## TlSrF3 (space group Pm-3m)
r2SCAN results
median energy of optical excitations: 8.646 eV

## Sn3SSe2Te3 (space group P3m1)
rev-vdW-DF2 results
density of states within about 0.2 eV of the Fermi energy: 0.384 states/eV per atom

## NaIn2I3 (space group Immm)
LDA results
heat of formation: -0.98 eV atom⁻¹

## Sc2S3 (space group R-3m)
HSE06+D3 results
lattice constant a: 3.711 Å
c-axis lattice parameter: 28.37 Å
crystal density: 2.739 g/cm^3
mean nearest-neighbour distance: 2.517 Å
experiment: Sc2S3 (Fddd): density = 2.91 g/cm³